Computed values

r2SCAN meta-GGA run on rhombohedral intermetallic Li6Ni7 (space group R-3m) finished: V/N = 12.3 Å^3/atom
r2SCAN meta-GGA run on cubic CrZr31N32 (chromium zirconium nitride) (space group Pm-3m), no spin finished: V/N = 12.0 Å^3/atom
r2SCAN+rVV10 run on monoclinic SrLaO (strontium lanthanum oxide) (space group C2/m) finished: V/N = 37.3 Å^3/atom
r2SCAN meta-GGA run on Ba2Pt2In (space group C2/c) finished: V/N = 27.6 Å^3/atom
HSE06+D3 run on Ba2Bi2O5 (space group P21/c) finished: V/N = 17.8 Å^3/atom
DFT (PBEsol) run on orthorhombic Ca4Zn3Si (calcium zinc silicide) (space group Pmm2) finished: V/N = 24.9 Å^3/atom
vdW-DF-cx run on rhombohedral PbHgO2 (lead mercury oxide) (space group R-3m) finished: V/N = 20.5 Å^3/atom
DFT-LDA run on hexagonal Hf2Al3C4 (hafnium aluminum carbide) (space group P63/mmc) finished: V/N = 11.3 Å^3/atom